Computed values

Compound; Symmetry; System; Theory; Mean atomic volume [Å³/atom]
CrSnO2; P63/mmc; -; HISS; 13
Ba2ScBiO6; R-3; +2% biaxial strain in the (0001) plane; mBEEF; 15